{"compound": "monoclinic CdHgZnSe3", "space_group": "Cm, No. 8", "method": "HSE", "me* [m_e]": 0.08}
{"compound": "tetragonal Sr3Y2O6", "space_group": "I4/mmm, No. 139", "system": "in the unit cell of Sr3Sc2O6", "method": "GGA-PBEsol", "lowest q = 0 optical phonon frequency ν_opt (minus sign if imaginary) [cm⁻¹]": -104.9, "average high-frequency dielectric constant": 4.110, "long-wavelength refractive index n∞ averaged over polarisation directions": 2.027, "ne − no": 0.019}
{"compound": "trigonal Ca3Zn5O8", "space_group": "P3m1, No. 156", "method": "r2SCAN+rVV10", "calculated direct gap Eg,dir [eV]": 1.453}
{"compound": "orthorhombic BaSrHgSb2", "space_group": "Cmc2_1, No. 36", "method": "MS-B86bl", "remark": "doubtful: the gap is so narrow that the bands may be inverted", "directional harmonic mean hole mass ⟨1/mh*⟩⁻¹ [m_e]": 0.155}
{"compound": "monoclinic MgBeZn4Se2Te4", "space_group": "Cm, No. 8", "method": "PET-OMAD-S+D3(BJ) (machine-learned potential)", "cell volume per atom [Å3/atom]": 24.7}
{"compound": "monoclinic Rb4H2ClBr", "space_group": "P2/m, No. 10", "system": "pressurized to 6 GPa", "method": "GGA-PBEsol", "calculated direct gap Eg,dir [eV]": 3.447}
{"compound": "PdPtSb2", "space_group": "P-3m1", "method": "GGA-PBEsol", "heat of formation [eV per atom]": -0.44}
{"compound": "cubic TaNi2In", "space_group": "Fm-3m, No. 225", "method": "r2SCAN+rVV10", "calculated bandgap [eV]": 0.00}